DFT results

When ordered Ti0.5Zr0.5C (P4/mmm, #123) (constrained to the HfZrC2 lattice) is calculated with DFT (PBE), the average DOS within approximately ±0.2 eV of the Fermi level is 0.162 states/eV per atom and the average vF is 4.777 10⁵ m/s.
When CsYZr2O6 (P4/mmm) is calculated with PET-OMat-S (machine-learned potential), the lowest zone-center optical phonon frequency (negative if imaginary) is -161.0 1/cm.
When ordered Mg0.5Hg0.5I2 (P-4m2, #115) ((001) biaxial strain, ε = -0.75%) is calculated with PBE+D3(BJ) (remark: without LO-TO splitting), the highest phonon wavenumber at q = 0 (without LO–TO splitting) is 304 1/cm.
We ran DFT (PBEsol) on CdZn3S3Se (P3m1) and found that its E_form is -0.71 eV atom⁻¹.